Simulation summary

Calculations on a film of fcc Ag(100) on trirutile MgTa2O6(100) with r²SCAN+rVV10 yield a shortest distance across of 2.34 Å and an interface dipole of -0.574 eV.
With r²SCAN+rVV10, we obtain for a film of fcc Ag(111) on rhombohedral MgPSe3(0001) a shortest distance across of 2.85 Å and an interface dipole of 0.440 eV.
With r²SCAN+rVV10, we obtain for a film of fcc Au(110) on triclinic Fe3Al2Si3(001) a shortest distance across of 2.37 Å and an interface dipole of 0.479 eV.
With r²SCAN+rVV10, we obtain for a film of AlB2-type YbSi2(11-20) on rhombohedral Bi2Se3(0001) a shortest distance across of 2.96 Å and an interface dipole of -0.646 eV.
With r²SCAN+rVV10, we obtain for a film of fcc Cu(111) on orthorhombic PdF4(110) a shortest distance across of 1.91 Å and an interface dipole of -3.51 eV.
With r²SCAN+rVV10, we obtain for a film of cubic Ir(100) on orthorhombic MgGeN2(010) a shortest distance across of 2.06 Å and an interface dipole of 1.53 eV.
Calculations on a film of fcc Ag(111) on orthorhombic Ta3N5(001) with r²SCAN+rVV10 yield a shortest distance across of 2.25 Å and an interface dipole of 0.667 eV.
With r²SCAN+rVV10, we obtain for a film of bcc Nb(110) on cubic Ge(110) a shortest distance across of 2.65 Å and an interface dipole of 0.0735 eV.
With r²SCAN+rVV10, we obtain for a film of orthorhombic CuTe(001) on cubic AlP(110) a shortest distance across of 3.36 Å and an interface dipole of -0.479 eV.
Calculations on P4/mmm TaRu(101) on F-43m ZnTe(100) with r²SCAN+rVV10 yield a shortest distance across of 2.62 Å and an interface dipole of -0.985 eV.
Calculations on a film of C15 YPt2(110) on orthorhombic ZrGeTe4(010) with r²SCAN+rVV10 yield a shortest distance across of 2.55 Å and an interface dipole of 0.124 eV.
Calculations on a film of CsCl-type NdHg(110) on tetragonal LaOCl(001) with r²SCAN+rVV10 yield a shortest distance across of 2.84 Å and an interface dipole of 0.287 eV.
Calculations on a film of AuCu3-type TmIn3(111) on rhombohedral InSe(0001) with r²SCAN+rVV10 yield a shortest distance across of 3.12 Å and an interface dipole of -0.214 eV.
Calculations on a film of tetragonal AgLaOS(001) on monoclinic B4C(010) with r²SCAN+rVV10 yield a shortest distance across of 1.87 Å.
With r²SCAN+rVV10, we obtain for P63/mmc Sr(10-11) on P-4m2 InGaP2(112) [zincblende (110)] a shortest distance across of 2.96 Å and an interface dipole of -1.79 eV.
With r²SCAN+rVV10, we obtain for I4/mmm MoSi2(001) on P3121 GeO2(10-11) a shortest distance across of 1.65 Å.